Relaxed structures from a DFT study of the reaction AsH2C(CH3)3(g) + Cl* → AsHC(CH3)3* + HCl(g) (exchange with a surface group; the molecule's H atom bonds to the surface group's Cl atom, and the rest of the molecule stays on the surface) at a surface Ga atom on otherwise clean GaAs(001)-c(4×4)α

They can include metastable forms and reference structures, such as a clean host or a free molecule. Learned potentials proposed many of the starting structures, and made any amorphous part.

A slab (As35ClGa27H13), relaxed in r2SCAN+rVV10 with the first 28 atoms held:
76
Lattice="11.2954 0 0 0 11.2954 0 0 0 27.5" pbc="T T F"
H 0.589 0.589 6
H 6.237 0.589 6
H 2.235 2.235 6
H 7.882 2.235 6
H 5.058 5.058 6
H 10.706 5.058 6
H 0.589 6.237 6
H 6.237 6.237 6
H 2.235 7.882 6
H 7.882 7.882 6
H 5.058 10.706 6
H 10.706 10.706 6
As 1.412 1.412 6.994
As 7.06 1.412 6.994
As 4.236 4.236 6.994
As 9.883 4.236 6.994
As 1.412 7.06 6.994
As 7.06 7.06 6.994
As 4.236 9.883 6.994
As 9.883 9.883 6.994
Ga 2.824 0 8.406
Ga 8.472 0 8.406
Ga 0 2.824 8.406
Ga 5.648 2.824 8.406
Ga 2.824 5.648 8.406
Ga 8.472 5.648 8.406
Ga 0 8.472 8.406
Ga 5.648 8.472 8.406
As 9.876 1.436 9.814
As 4.232 1.461 9.822
As 1.461 4.232 9.822
As 7.093 4.208 9.813
As 4.208 7.093 9.813
As 9.887 7.104 9.821
As 1.436 9.876 9.814
As 7.104 9.888 9.821
Ga 0.03 0.03 11.221
Ga 5.694 0.051 11.209
Ga 5.613 5.613 11.179
Ga 0.051 5.694 11.209
Ga 2.905 2.905 11.279
Ga 8.553 2.886 11.253
Ga 2.886 8.553 11.253
Ga 8.598 8.597 11.252
As 7.089 7.089 12.444
As 1.461 1.462 12.601
As 10.011 4.238 12.634
As 4.238 10.011 12.634
As 7.121 1.47 12.653
As 1.47 7.121 12.653
As 4.27 4.271 12.772
As 9.969 9.969 12.762
Ga 8.448 5.651 13.819
Ga 5.651 8.448 13.819
Ga 2.842 0.15 14.124
Ga 8.686 0.292 14.139
Ga 0.149 2.842 14.124
Ga 0.292 8.686 14.14
Ga 5.651 2.739 14.154
Ga 2.739 5.651 14.154
As 9.935 7.045 15.219
As 7.046 9.935 15.218
As 7.133 4.333 15.432
As 4.333 7.134 15.432
As 10.182 1.394 15.712
As 4.225 1.461 15.679
As 1.46 4.224 15.679
As 1.395 10.182 15.712
Ga 9.297 3.556 16.161
Ga 3.559 9.299 16.162
As 8.037 8.037 16.446
Ga 6.209 6.209 16.666
As 10.88 5.381 16.814
As 5.383 10.883 16.814
H 8.601 8.602 17.73
Cl 5.996 5.994 18.805

A slab (As36C4ClGa27H24), relaxed in r2SCAN+rVV10 with the first 28 atoms held:
92
Lattice="11.2954 0 0 0 11.2954 0 0 0 27.5" pbc="T T F"
H 0.589 0.589 6
H 6.237 0.589 6
H 2.235 2.235 6
H 7.882 2.235 6
H 5.058 5.058 6
H 10.706 5.058 6
H 0.589 6.237 6
H 6.237 6.237 6
H 2.235 7.882 6
H 7.882 7.882 6
H 5.058 10.706 6
H 10.706 10.706 6
As 1.412 1.412 6.994
As 7.06 1.412 6.994
As 4.236 4.236 6.994
As 9.883 4.236 6.994
As 1.412 7.06 6.994
As 7.06 7.06 6.994
As 4.236 9.883 6.994
As 9.883 9.883 6.994
Ga 2.824 0 8.406
Ga 8.472 0 8.406
Ga 0 2.824 8.406
Ga 5.648 2.824 8.406
Ga 2.824 5.648 8.406
Ga 8.472 5.648 8.406
Ga 0 8.472 8.406
Ga 5.648 8.472 8.406
As 9.875 1.436 9.813
As 4.233 1.46 9.821
As 1.463 4.231 9.824
As 7.093 4.207 9.81
As 4.209 7.093 9.814
As 9.887 7.105 9.822
As 1.435 9.877 9.813
As 7.103 9.888 9.822
Ga 0.034 0.036 11.221
Ga 5.694 0.053 11.211
Ga 5.618 5.614 11.178
Ga 0.045 5.689 11.209
Ga 2.883 8.553 11.25
Ga 2.909 2.902 11.28
Ga 8.552 2.886 11.25
Ga 8.597 8.6 11.254
As 7.1 7.08 12.447
As 1.457 1.473 12.602
As 10.009 4.23 12.635
As 1.465 7.122 12.65
As 4.234 10.012 12.634
As 7.118 1.474 12.657
As 4.28 4.267 12.773
As 9.964 9.982 12.759
Ga 8.454 5.633 13.827
Ga 5.651 8.44 13.804
Ga 2.834 0.157 14.118
Ga 8.698 0.319 14.144
Ga 0.12 2.833 14.135
Ga 2.733 5.639 14.137
Ga 0.281 8.692 14.127
Ga 5.662 2.746 14.17
As 9.94 7.044 15.201
As 7.049 9.932 15.199
As 4.326 7.121 15.413
As 7.172 4.325 15.451
As 10.175 1.419 15.724
As 4.224 1.454 15.684
As 1.457 4.221 15.662
As 1.38 10.186 15.705
Ga 3.533 9.278 16.118
Ga 9.251 3.539 16.449
As 8.038 8.032 16.424
Ga 6.212 6.206 16.628
As 10.922 5.416 16.8
As 5.358 10.837 16.78
H 8.588 8.59 17.719
H 6.18 2.235 18.099
H 8.106 0.501 18.183
Cl 5.995 6.06 18.806
As 8.828 3.282 18.956
C 6.202 2.256 19.192
C 8.083 0.574 19.273
H 5.494 1.499 19.543
H 5.849 3.235 19.519
H 7.4 11.098 19.641
H 9.084 0.354 19.654
C 7.589 1.941 19.739
H 10.118 2.947 19.662
H 8.481 4.535 19.713
C 7.619 2.05 21.258
H 7.29 3.033 21.597
H 6.937 1.305 21.681
H 8.615 1.856 21.661

A slab (As36C4ClGa27H24), relaxed in r2SCAN+rVV10 with the first 28 atoms held:
92
Lattice="11.2954 0 0 0 11.2954 0 0 0 27.5" pbc="T T F"
H 0.589 0.589 6
H 6.237 0.589 6
H 2.235 2.235 6
H 7.882 2.235 6
H 5.058 5.058 6
H 10.706 5.058 6
H 0.589 6.237 6
H 6.237 6.237 6
H 2.235 7.882 6
H 7.882 7.882 6
H 5.058 10.706 6
H 10.706 10.706 6
As 1.412 1.412 6.994
As 7.06 1.412 6.994
As 4.236 4.236 6.994
As 9.883 4.236 6.994
As 1.412 7.06 6.994
As 7.06 7.06 6.994
As 4.236 9.883 6.994
As 9.883 9.883 6.994
Ga 2.824 0 8.406
Ga 8.472 0 8.406
Ga 0 2.824 8.406
Ga 5.648 2.824 8.406
Ga 2.824 5.648 8.406
Ga 8.472 5.648 8.406
Ga 0 8.472 8.406
Ga 5.648 8.472 8.406
As 9.877 1.434 9.814
As 4.231 1.461 9.819
As 1.462 4.232 9.824
As 7.091 4.21 9.811
As 4.209 7.093 9.815
As 9.887 7.104 9.82
As 1.436 9.875 9.813
As 7.103 9.888 9.822
Ga 0.037 0.033 11.223
Ga 5.689 0.051 11.207
Ga 8.55 2.885 11.246
Ga 5.617 5.616 11.183
Ga 0.046 5.691 11.208
Ga 2.91 2.904 11.28
Ga 2.883 8.551 11.254
Ga 8.597 8.597 11.252
As 7.098 7.086 12.451
As 1.463 1.471 12.602
As 7.111 1.473 12.646
As 10.008 4.232 12.627
As 4.233 10.012 12.637
As 1.465 7.121 12.656
As 4.272 4.272 12.778
As 9.969 9.971 12.759
Ga 8.459 5.637 13.823
Ga 5.65 8.446 13.813
Ga 2.839 0.158 14.125
Ga 8.689 0.307 14.121
Ga 0.119 2.835 14.121
Ga 0.286 8.688 14.142
Ga 5.659 2.748 14.163
Ga 2.729 5.643 14.154
As 9.942 7.034 15.216
As 7.052 9.934 15.206
As 7.167 4.326 15.431
As 4.325 7.132 15.426
As 10.169 1.408 15.682
As 4.232 1.46 15.685
As 1.443 4.214 15.67
As 1.388 10.189 15.719
Ga 3.551 9.296 16.149
Ga 9.233 3.515 16.435
As 8.036 8.028 16.428
Ga 6.209 6.196 16.629
As 10.896 5.388 16.819
As 5.386 10.869 16.803
H 8.592 8.59 17.719
H 0.172 2.017 18.594
H 7.719 1.612 18.779
As 8.547 2.87 18.808
Cl 5.983 6.008 18.798
H 10.531 0.592 19.043
C 10.98 1.509 19.429
H 7.627 3.728 19.635
H 11.051 4.253 19.719
H 0.46 1.229 20.149
C 9.962 2.405 20.127
C 10.607 3.718 20.561
H 8.851 0.754 21.013
H 9.891 4.381 21.052
C 9.319 1.693 21.311
H 0.112 3.502 21.275
H 8.568 2.314 21.801
H 10.093 1.46 22.049

A slab (As36C4ClGa27H24), relaxed in r2SCAN+rVV10 with the first 28 atoms held:
92
Lattice="11.2954 0 0 0 11.2954 0 0 0 27.5" pbc="T T F"
H 0.589 0.589 6
H 6.237 0.589 6
H 2.235 2.235 6
H 7.882 2.235 6
H 5.058 5.058 6
H 10.706 5.058 6
H 0.589 6.237 6
H 6.237 6.237 6
H 2.235 7.882 6
H 7.882 7.882 6
H 5.058 10.706 6
H 10.706 10.706 6
As 1.412 1.412 6.994
As 7.06 1.412 6.994
As 4.236 4.236 6.994
As 9.883 4.236 6.994
As 1.412 7.06 6.994
As 7.06 7.06 6.994
As 4.236 9.883 6.994
As 9.883 9.883 6.994
Ga 2.824 0 8.406
Ga 8.472 0 8.406
Ga 0 2.824 8.406
Ga 5.648 2.824 8.406
Ga 2.824 5.648 8.406
Ga 8.472 5.648 8.406
Ga 0 8.472 8.406
Ga 5.648 8.472 8.406
As 9.877 1.433 9.816
As 4.233 1.462 9.817
As 1.461 4.232 9.824
As 7.089 4.211 9.812
As 4.211 7.092 9.817
As 9.886 7.105 9.817
As 1.436 9.876 9.813
As 7.103 9.888 9.824
Ga 0.037 0.031 11.227
Ga 5.691 0.056 11.206
Ga 8.548 2.886 11.245
Ga 5.616 5.615 11.189
Ga 0.043 5.693 11.206
Ga 2.912 2.904 11.277
Ga 2.884 8.553 11.252
Ga 8.597 8.593 11.251
As 7.104 7.081 12.457
As 1.467 1.472 12.601
As 10.002 4.237 12.625
As 1.464 7.121 12.65
As 4.232 10.019 12.632
As 7.111 1.478 12.651
As 4.268 4.27 12.781
As 9.97 9.962 12.76
Ga 8.456 5.631 13.841
Ga 5.651 8.453 13.8
Ga 2.839 0.159 14.129
Ga 8.695 0.306 14.115
Ga 0.126 2.85 14.109
Ga 0.287 8.678 14.145
Ga 5.656 2.751 14.171
Ga 2.717 5.642 14.152
As 9.952 7.013 15.237
As 7.055 9.94 15.199
As 4.323 7.133 15.401
As 7.155 4.326 15.456
As 10.196 1.404 15.655
As 4.231 1.459 15.695
As 1.435 4.216 15.678
As 1.388 10.185 15.716
Ga 3.545 9.285 16.143
Ga 9.223 3.488 16.434
As 8.042 8.034 16.413
Ga 6.211 6.234 16.618
As 5.382 10.855 16.798
As 10.881 5.362 16.859
H 8.569 8.578 17.723
H 7.981 0.981 18.077
As 8.488 2.292 18.626
Cl 5.955 6.233 18.793
H 5.546 1.758 19.023
H 5.764 3.517 18.961
H 9.721 1.74 19.297
C 5.844 2.637 19.599
C 7.244 2.477 20.182
H 7.065 0.321 20.436
H 5.127 2.76 20.418
H 7.63 4.609 20.384
C 7.34 1.205 21.015
C 7.673 3.699 20.983
H 8.342 1.057 21.422
H 8.684 3.584 21.382
H 6.993 3.828 21.831
H 6.644 1.28 21.857

A slab (As36C4Ga27H23), relaxed in r2SCAN+rVV10 with the first 28 atoms held:
90
Lattice="11.2954 0 0 0 11.2954 0 0 0 27.5" pbc="T T F"
H 0.589 0.589 6
H 6.237 0.589 6
H 2.235 2.235 6
H 7.882 2.235 6
H 5.058 5.058 6
H 10.706 5.058 6
H 0.589 6.237 6
H 6.237 6.237 6
H 2.235 7.882 6
H 7.882 7.882 6
H 5.058 10.706 6
H 10.706 10.706 6
As 1.412 1.412 6.994
As 7.06 1.412 6.994
As 4.236 4.236 6.994
As 9.883 4.236 6.994
As 1.412 7.06 6.994
As 7.06 7.06 6.994
As 4.236 9.883 6.994
As 9.883 9.883 6.994
Ga 2.824 0 8.406
Ga 8.472 0 8.406
Ga 0 2.824 8.406
Ga 5.648 2.824 8.406
Ga 2.824 5.648 8.406
Ga 8.472 5.648 8.406
Ga 0 8.472 8.406
Ga 5.648 8.472 8.406
As 9.875 1.436 9.815
As 4.231 1.461 9.822
As 1.461 4.231 9.822
As 7.093 4.206 9.814
As 4.205 7.095 9.815
As 9.891 7.102 9.819
As 1.436 9.876 9.815
As 7.103 9.889 9.819
Ga 0.029 0.029 11.221
Ga 5.693 0.051 11.209
Ga 5.609 5.61 11.177
Ga 0.053 5.693 11.209
Ga 8.601 8.599 11.243
Ga 2.904 2.904 11.28
Ga 8.553 2.884 11.257
Ga 2.883 8.554 11.259
As 7.095 7.089 12.427
As 1.46 1.461 12.602
As 10.013 4.24 12.636
As 4.239 10.012 12.639
As 7.121 1.464 12.656
As 1.464 7.121 12.66
As 4.268 4.269 12.773
As 9.967 9.967 12.759
Ga 8.45 5.663 13.812
Ga 5.672 8.45 13.805
Ga 2.842 0.155 14.128
Ga 8.687 0.285 14.141
Ga 0.15 2.843 14.127
Ga 0.28 8.685 14.145
Ga 5.66 2.744 14.154
Ga 2.741 5.655 14.158
As 9.914 7.052 15.23
As 7.054 9.919 15.224
As 7.119 4.361 15.409
As 4.365 7.125 15.403
As 10.175 1.396 15.714
As 4.228 1.466 15.68
As 1.458 4.227 15.683
As 1.391 10.179 15.716
Ga 9.269 3.555 16.137
Ga 3.552 9.278 16.125
As 8.001 8.01 16.478
As 10.864 5.372 16.807
Ga 6.141 6.145 16.777
As 5.37 10.869 16.797
H 8.617 8.625 17.718
H 3.209 6.223 17.909
H 4.628 8.256 18.595
H 5.48 4.237 18.782
H 3.014 4.876 19.03
C 3.141 5.959 18.966
As 6.082 5.592 19.13
H 2.232 6.428 19.364
C 4.518 7.946 19.639
C 4.351 6.435 19.756
H 3.636 8.454 20.044
H 5.392 8.307 20.186
C 4.208 6.033 21.223
H 4.119 4.949 21.332
H 3.302 6.484 21.64
H 5.059 6.367 21.819
